HSE gives FeRu2B3 in R32 a ΔEf of -0.12 eV atom⁻¹.
WC predicts that a neutral interstitial fluorine atom in Ca2CrPO7 in Cm (cell size N_atoms = 33) has a total spin moment per cell of 2 μ_B and a maximum local spin moment of 0.802 μ_B.
PET-OMAD-S (machine-learned potential) gives Rb2SrSn2S4 in C2/m a Debye temperature from elastic constants of 177.3 K.
MACE-MPA-0 (machine-learned potential) gives La6P5S in C2/m an isotropic shear modulus μ (Hill approximation) of 46.31 GPa, a VRH Young's modulus of 114.6 GPa, a Hill-averaged Poisson ratio of 0.238, a polycrystalline longitudinal sound velocity of 5.113 km/s, an aggregate shear-wave velocity VS of 2.999 km/s and a Debye temperature from elastic constants of 328.2 K.
GGA-PBEsol predicts that a substitutional sodium impurity at the tantalum site in A15 Ta3Sn (substituted fraction x = 1/24) has an electronic density of states near the Fermi level (within about 0.4 eV) of 0.875 states/eV per atom.
SevenNet-l3i5 (machine-learned potential) predicts that a substitutional yttrium impurity at the calcium site in brownmillerite Ca2Al2O5 (substituted fraction x = 1/8) has a ΔE_sub of 0.27 eV.
vdW-DF2 gives ordered Mg0.25Cd0.125Hg0.625S in I-42m a volume of 27.8 A^3/atom.
GGA-PBEsol gives Sr3LaPd4As4 in C2/m an incompressibility of 79 GPa.
GGA-PBEsol gives a substitutional germanium impurity at the gallium site (6-fold site) in InGa3Al2Sb6 in P2 (substituted fraction x = 1/12) a cell parameter a of 7.637 Å, a unit-cell parameter b of 3.196 Å, a lattice constant c of 11.74 Å, a doped-site bond distance d_avg, averaged over the 6 nearest neighbours of 3.025 Å and a relative change in mean atomic volume of 0.041 %.
HSE gives P substituting for O (site 4 of 4) in K2ZnSi2O6 in C2221 (1 in 24) a ΔE_sub of 5.72 eV.
HSE06+D3 gives a sheet of AgCrO3F in C2/m (1 layer) a calculated electronic band gap of 3.31 eV.
HSE gives the (100) surface of Ga4Al2AsSb5 in C2 (19.2 Å film) an E_vac − E_VBM of 5.03 eV.
BLYP predicts that a neutral Ga interstitial in LaIr2GaGe in P4/nmm (30-atom cell) has an electronic density of states near the Fermi level (within about 0.4 eV) of 0.469 states/eV per atom.
r²SCAN predicts that a (10-10)-cut slab of Ca2RhZn3 (slab thickness of about 9 Å, indexed in the ordered cell, Ca atoms nearest the surface replaced with Y) has an electronic density of states near the Fermi level (within about 0.2 eV) of 0.677 states/eV per atom.
r2SCAN+SOC gives an ordered Ba0.5Ca0.5F(10-10) slab in R-3m (7.5 Å slab) a calculated electronic band gap of 0.00 eV.
r²SCAN gives a neutral chlorine-site vacancy (site 3 of 3) in Y4AlCl5 in P-1 (cell size N_atoms = 30) a mean outward relaxation of the nearest neighbours around the defect of -0.093 Å and a maximum atomic displacement in the host lattice of 0.139 Å.
MS2 predicts that Hf2TiVTa4Ge4 in Amm2 has an electronic density of states near the Fermi level (within about 0.4 eV) of 0.507 states/eV per atom.
LAK predicts that HfSn2SiO8 in Immm has a ΔEf of -2.58 eV atom⁻¹.
vdW-DF2 gives a neutral P vacancy (next to 1 B) in Ga3Al2B3P8 in P222 (32-atom cell) (remark: doubtful: the moment doesn't fit the electron count, so bands are partly filled on this k-mesh) a total spin moment per cell of 0.815 μ_B and a maximum local spin moment of 0.108 μ_B.
r²SCAN predicts that the (110) surface of Nb3Cr in Fm-3m (6.7 Å film) has an E_surf of 2.42 J m⁻².
GGA-PBEsol predicts that a (110)-cut slab of Zr3AlN (ca. 10 Å thick) has a cell parameter a of 5.964 Å, a unit-cell parameter b of 8.933 Å, a mean nearest-neighbour (NN) spacing of 2.307 Å and an out-of-plane distance between the outermost atoms of 8.325 Å.
GGA-PBEsol gives the (010) surface of NiAu5Cu6 in Cmmm (11.7 Å film) a work function Φ of 4.91 eV.
HSE predicts that a PtCuAl4(100) slab in C2/m (6.7 Å slab) (remark: doubtful: it includes the strain energy of another functional's geometry) has an E_surf of 1.36 J m⁻².
GGA-PBEsol predicts that NaAgC2 in P4/mmm has a lowest zone-centre optic mode frequency (negative when imaginary) of 92.13 cm^-1, an average high-frequency dielectric constant of 4.227 and a n∞ (orientational average) of 2.056.
optB88-vdW predicts that a neutral iron-site vacancy in MgFeRh4Al2 in P4/mmm (32-atom supercell, referenced to the pure elements) (remark: doubtful: it includes the strain energy of another functional's geometry) has an energy of formation of 1.46 eV.
GGA-PBEsol predicts that a neutral Ag interstitial in Ba2PdAg3Sb4 in P-4m2 (30-atom cell, from the pure elements) has an energy of formation of 0.93 eV.
mBEEF predicts that a (101) film of Y3Rh2Sn (about 10 Å thick (on the ordered crystal's own axes), with Ir for the outermost Rh) has an electronic density of states near the Fermi level (within about 0.2 eV) of 0.620 states/eV per atom.
GGA-PBEsol gives a neutral germanium-site vacancy (next to 3 Ge and 1 Sn) in ordered Sn0.25Si0.25Ge0.5 in P3m1 (32-atom supercell, referenced to the pure elements) (remark: doubtful) an energy of formation of 2.18 eV.
GGA-PBEsol gives Ta2NbMo8 in C2/m a lowest zone-centre optic mode frequency (negative when imaginary) of 108.7 cm^-1.
r2SCAN+SOC gives a substitutional tantalum impurity at the scandium site in Sc2RhGa8 in Cmmm (substituted fraction x = 1/6) (remark: doubtful: it includes the strain energy of another functional's geometry) a ΔE_sub of 2.01 eV.
DFT-LDA gives a neutral native scandium interstitial in Sc5Sb4Bi in Immm (cell size N_atoms = 30) an electronic density of states near the Fermi level (within about 0.4 eV) of 0.409 states/eV per atom.
r²SCAN gives a neutral fluorine-site vacancy in BaV2F6 in P-31m (cell size N_atoms = 27) (remark: not the ground state) a mean outward relaxation of the nearest neighbours around the defect of -0.105 Å and a maximum atomic displacement in the host lattice of 0.130 Å.